tausonite (strontium titanium trioxide), point defect Mn(Sr)
functional: DD-RSH-CAM
Mn–O nearest-neighbour bond length for charge +3: 1.81 Å
Mn dopant offset from the lattice site at q = +3: 1.10 Å
Mn–O nearest-neighbour bond length for charge +1: 1.96 Å
Mn dopant offset from the lattice site at q = +1: 0.98 Å
Mn–O nearest-neighbour bond length for charge 0: 2.18 Å
Mn dopant offset from the lattice site at q = 0: 0.72 Å

ferroelectric LiTaO3 (space group R3c), Mn on Ta's site
functional: hybrid DFT (HSE06)
Mn–O nearest-neighbour bond length for charge -1: 1.86 Å
Mn dopant offset from the lattice site at q = -1: 0.03 Å
Mn–O nearest-neighbour bond length for charge -2: 1.91 Å
Mn dopant offset from the lattice site at q = -2: 0.04 Å
Mn–O nearest-neighbour bond length for charge -3: 2.07 Å
Mn dopant offset from the lattice site at q = -3: 0.01 Å